Computed values

Q: What does rev-vdW-DF2 give for an adsorbed 1,5-COD layer on Rh(100) (1.82 nm² cell, cod: 1,5-cyclooctadiene) (remark: not checked against measurements)?
A: The coverage-averaged adsorption energy at 0.6/nm², per adsorbate, negative when stable is -2.39 eV, the coverage-averaged adsorption energy at 1.1/nm², per adsorbate, negative when stable is -2.35 eV, the coverage-averaged adsorption energy at 1.7/nm², per adsorbate, negative when stable is -2.18 eV, the coverage-averaged adsorption energy at 2.2/nm², per adsorbate, negative when stable is -2.07 eV, the coverage-averaged adsorption energy at 2.8/nm², per adsorbate, negative when stable is -1.85 eV and the coverage-averaged adsorption energy at 3.9/nm², per adsorbate, negative when stable is -1.28 eV.

Q: What does r2SCAN+rVV10//rev-vdW-DF2 give for a NH3 overlayer on the Al/Cu-terminated θ-CuAl2(101) surface (in-plane cell area 1.41 nm²) (remark: not checked against measurements)?
A: The coverage-averaged adsorption energy at 0.7/nm², per adsorbate, negative when stable is -1.02 eV, the coverage-averaged adsorption energy at 2.8/nm², per adsorbate, negative when stable is -0.84 eV, the coverage-averaged adsorption energy at 4.3/nm², per adsorbate, negative when stable is -0.77 eV, the coverage-averaged adsorption energy at 5.7/nm², per adsorbate, negative when stable is -0.61 eV and the coverage-averaged adsorption energy at 6.4/nm², per adsorbate, negative when stable is -0.52 eV.